Calculated properties

1. P<sub>2</sub>ScTi in R-3m, under 20 GPa pressure: r²SCAN density of states within about 0.2 eV of the Fermi level 0.428 states/eV per atom, mean Fermi velocity 5.159 10⁵ m/s
2. MgPtScZn in P4mm: WC+SOC density of states within about 0.2 eV of the Fermi level 0.526 states/eV per atom
3. AlTiTa in P4/nmm, on the lattice of MgTiTa: SG4 density of states within about 0.2 eV of the Fermi level 1.127 states/eV per atom
4. Ca<sub>2</sub>CoLa<sub>4</sub>Ni<sub>3</sub> in Cm, ε<sub>biax</sub> = +2% in the (001) plane: AM05 density of states within about 0.2 eV of the Fermi level 0.865 states/eV per atom, energy relative to the unstrained cell 4.662 meV/atom, mean in-plane stress, positive in tension 1.329 GPa
5. Cu<sub>2</sub>In<sub>4</sub>Ni in R-3m, same cell size and shape as NiAu<sub>2</sub>In<sub>4</sub>: r2SCAN+rVV10 density of states within about 0.2 eV of the Fermi level 0.441 states/eV per atom
6. CrCu2Pd in P4/mmm: vdW-DF-cx density of states within about 0.2 eV of the Fermi level 0.627 states/eV per atom, mean Fermi velocity 3.268 10⁵ m/s, spin polarisation near the Fermi level 69.43 %, largest spin moment on one atom 3.324 μB
7. Si<sub>2</sub>TaW<sub>2</sub>Zr in Fmm2: PBEsol density of states within about 0.2 eV of the Fermi level 0.756 states/eV per atom, shear modulus (Hill average) 114.8 GPa, Young's modulus (Hill average) 294.7 GPa, Drude plasma energy (mean over directions) 4.188 eV, resistivity times mean free path, ρλ (mean over directions) 11.18 10⁻¹⁶ Ω m², Poisson's ratio (Hill average) 0.283
8. Al<sub>3</sub>Ba<sub>2</sub>Sn in Pmm2: PBEsol+D3(BJ) density of states within about 0.2 eV of the Fermi level 0.575 states/eV per atom
9. MoCu2 in I4/mmm, on the lattice of NbCu2: PBEsol density of states within about 0.2 eV of the Fermi level 0.667 states/eV per atom, mean Fermi velocity 4.981 10⁵ m/s, Drude plasma energy (mean over directions) 6.505 eV, Drude plasma energy (in the basal plane) 7.261 eV, Drude plasma energy (along c) 4.636 eV, resistivity times mean free path, ρλ (mean over directions) 7.158 10⁻¹⁶ Ω m²
10. TiSnTaSe6 in P3m1, +2% biaxial strain in the (10-10) plane: rVV10 density of states within about 0.2 eV of the Fermi level 0.393 states/eV per atom, energy relative to the unstrained cell 4.587 meV/atom, mean in-plane stress, positive in tension 1.448 GPa
11. AuIn in P63/mmc: r²SCAN density of states within about 0.2 eV of the Fermi level 0.402 states/eV per atom, mean Fermi velocity 10.80 10⁵ m/s, Drude plasma energy (mean over directions) 7.906 eV, Drude plasma energy (in the basal plane) 8.091 eV, Drude plasma energy (along c) 7.521 eV, resistivity times mean free path, ρλ (mean over directions) 9.408 10⁻¹⁶ Ω m²
12. ScRhGa5 in P4/mmm: LDA density of states within about 0.2 eV of the Fermi level 0.286 states/eV per atom